Computed values

Calculations on MoVTa₁₀ (space group #12) with vdW-DF3-opt1 yield a D(E) averaged from about 0.4 eV below to about 0.4 eV above E_F of 1.254 states/eV per atom. With AM05, we obtain for Sn₂RuCo₃Mn₂ (space group #69) a D(E) averaged from about 0.4 eV below to about 0.4 eV above E_F of 0.663 states/eV per atom, a near-E_F spin polarization of 35.78 % and a largest local magnetic moment (spin contribution) of 3.269 Bohr magnetons. With HSE06, we obtain for SnIn₇Ni₄ (space group #215) (remark: doubtful) a D(E) averaged from about 0.4 eV below to about 0.4 eV above E_F of 0.368 states/eV per atom and a mixing enthalpy with respect to Fm-3m NiSn₂ and Fm-3m NiIn₂ of -7.315 meV atom⁻¹. With GGA-PBEsol, we obtain for Ga₂ZnCo₆V₃ (space group #71) a D(E) averaged from about 0.4 eV below to about 0.4 eV above E_F of 0.735 states/eV per atom, a near-E_F spin polarization of 45.47 %, a shear modulus (VRH average) of 90.37 GPa, a Young's modulus (Voigt–Reuss–Hill average) of 238.9 GPa, a Γ-point frequency of the computational cell's topmost phonon branch of 282.4 1/cm and a largest local magnetic moment (spin contribution) of 0.821 Bohr magnetons. Calculations on IrNi₂Co₉ (space group #189) with r2SCAN+rVV10 yield a D(E) averaged from about 0.4 eV below to about 0.4 eV above E_F of 0.769 states/eV per atom, a near-E_F spin polarization of -59.27 %, a largest local magnetic moment (spin contribution) of 1.919 Bohr magnetons and a mixing enthalpy with respect to P-6m2 Co₃Ni and P-6m2 Co₃Ir of -20.83 meV atom⁻¹. Calculations on Ti₆C₅ (space group #12) with r²SCAN yield a D(E) averaged from about 0.4 eV below to about 0.4 eV above E_F of 0.281 states/eV per atom. With GGA-PBEsol, we obtain for ordered Ta₀.₂₅Nb₀.₇₅C (space group #139) a D(E) averaged from about 0.4 eV below to about 0.4 eV above E_F of 0.349 states/eV per atom and a Γ-point frequency of the computational cell's topmost phonon branch of 615.4 1/cm. With r²SCAN, we obtain for Hf₄Si₂AsPTe₄ (space group #121) a D(E) averaged from about 0.4 eV below to about 0.4 eV above E_F of 0.219 states/eV per atom. Calculations on CdRuBa₂O₆ (space group #12) with PBEsol+SOC yield a D(E) averaged from about 0.4 eV below to about 0.4 eV above E_F of 0.407 states/eV per atom, a largest local magnetic moment (spin contribution) of 1.219 Bohr magnetons and a largest magnitude of the atomic orbital moment μ_L of 0.080 Bohr magnetons. With r2SCAN+D3(BJ)-ATM+SOC, we obtain for Sn₂TaZrS₈ (space group #12) a D(E) averaged from about 0.4 eV below to about 0.4 eV above E_F of 0.250 states/eV per atom. With LDA (VWN), we obtain for Al₆AgCuNi₄ (space group #12) a D(E) averaged from about 0.4 eV below to about 0.4 eV above E_F of 0.312 states/eV per atom. With r²SCAN, we obtain for ZnTe (space group #194) a D(E) averaged from about 0.4 eV below to about 0.4 eV above E_F of 0.317 states/eV per atom.